Computed values

At the ωB97M-V//ωB97X-D3(BJ) level, gaseous YCl2(NHtBu) (name: (tert-butylamido)dichloroyttrium) shows an yttrium 5s content of the orbital containing the added electron in the relaxed negative ion of 45 %, an yttrium 4d content of the orbital containing the added electron in the relaxed negative ion of 28 %, a fraction of the excess-electron orbital not spanned by the occupied free-atom shells at the anion equilibrium geometry of 22 % and a √⟨r²⟩ of the excess-electron orbital at the anion's equilibrium structure of 2.3 Å.